Calculated properties

| compound | symmetry | theory | result |
|---|---|---|---|
| Mo1 O5 Ra2 | P1, triclinic | HSE06 | calculated least direct gap 3.88 eV; calculated band gap with spin-orbit coupling 3.78 eV; density 6.15 g/cm³; energy above competing phases 8 meV/atom |
| Be1 Te2 Zn1 | I4̄2d, tetragonal | r²SCAN | shear modulus 33 GPa; Young's modulus 82 GPa |